thermal Rh ALD on a Rh(111) substrate (precursor: Rh(EtCp)(CO)2, first co-reactant: O₂, second co-reactant: NH₃), doses: 10 Pa for 2 s then 100 Pa for 10 s then 100 Pa for 10 s, with 5 s purges
functional: a mean-field microkinetic model on RPBE//rev-vdW-DF2 (worse than guessing on published processes)
remark: this model missed its lab check; the model has no sink for the precursor's carbon, so any that stays limits growth; no growth of Rh, with solid C favoured; that may be false, as this functional puts deposition too far uphill
net growth per cycle of rhodium at a deposition temperature of 100 °C: 0.00 atoms/nm²